Computed values

SevenNet-0+D3(BJ) (machine-learned potential) run on BeMn3Te4 (Cm) (remark: doubtful) finished: formation energy = -0.08 eV/atom
MS2 run on Y2PdGa (P4/mmm) finished: formation energy = -0.75 eV/atom
HSE06 hybrid DFT run on CaZrSb (P4/nmm) (remark: doubtful: it includes the strain energy of another functional's geometry) finished: formation energy = -0.89 eV/atom
LAK run on chalcopyrite zinc germanium arsenide finished: formation energy = -0.26 eV/atom [experimental value: formation enthalpy -73.2 kJ/mol]
vdW-DF3-opt2 run on Au2CdGeSe2Te2 (C2) (remark: doubtful: it includes the strain energy of another functional's geometry) finished: formation energy = -0.08 eV/atom
PET-OMAD-S (machine-learned potential) run on Hf4PtPd (P4/mmm) finished: formation energy = -0.64 eV/atom
DFT-LDA run on In2Al3P3Sb2 (R3m) (remark: doubtful: it includes the strain energy of another functional's geometry) finished: formation energy = -0.24 eV/atom
DFT (PBEsol) run on MgGa2SiP4 (I-42m) finished: formation energy = -0.40 eV/atom
r2SCAN meta-GGA run on Sc2CuPdAl2 (C2/m) finished: formation energy = -0.68 eV/atom
MACE-MPA-0 (machine-learned potential) run on LaEuPd6Au4 (Immm) finished: formation energy = -0.55 eV/atom
mBEEF run on MgTaCu2 (P4/mmm) finished: formation energy = 0.01 eV/atom
DFT (PBEsol) run on GaB2NP2 (P3m1) finished: formation energy = -0.48 eV/atom
r2SCAN meta-GGA run on NiAg8 (I4/mmm) finished: formation energy = 0.10 eV/atom
DFT (PBEsol) run on MgBeSi2P4 (I-4) finished: formation energy = -0.35 eV/atom
r2SCAN meta-GGA run on YCoIrGe2 (I-4m2) finished: formation energy = -0.69 eV/atom
vdW-DF-C09 run on Zr3Mg2 (R-3m) finished: formation energy = 0.15 eV/atom